Simulation summary

Task: estimate the r2SCAN result for tetragonal BeCu2SiS4 (space group #121).
Answer: electronic part of the relative permittivity at the r²SCAN level 6.58

Q: What does r2SCAN give for cubic Ga4Cr (space group #229)?
A: The mean atomic volume is 17.6 Å^3/atom.

Task: estimate the r2SCAN result for tetragonal CdCa3O4 (space group #139).
Answer: magnetization M 0.00 μB/atom

Q: What does r2SCAN give for the (100) surface of Al2Se3 (space group Cmc21)?
A: The surface formation energy is 0.32 J m-2.